Computed values

According to r2SCAN, ZrTaP<sub>3</sub>O<sub>12</sub> in R3c, #161 has a nearest neighbours (P–O) of 1.51 Å, a nearest neighbours (Ta–O) of 1.95 Å and a nearest neighbours (Zr–O) of 2.05 Å.